Simulation summary

Within r2SCAN+SOC, a neutral titanium vacancy defect in ZrTiFe2 (#123) (32-atom supercell) (remark: doubtful: the average over energy may be far from the value at the Fermi level itself, and can even change the other way) is found to have a DOS within ~0.4 eV of EF of 0.463 states/eV per atom.